First-principles data

Calculations on Au$_{2}$CaSrZn [Imm2] with DFT-PBEsol (remark: without LO-TO splitting) yield a highest zone-center phonon of 163 cm-1.

Calculations on AgF [P6$_{3}$/mmc] (+2.4% (0001) biaxial strain, out-of-plane dimension fixed) with DFT-HSE06 (remark: doubtful: it relaxed to a cell whose proportions differ from the given one's by over 8%; without LO-TO splitting) yield a highest zone-center phonon of 300 cm-1.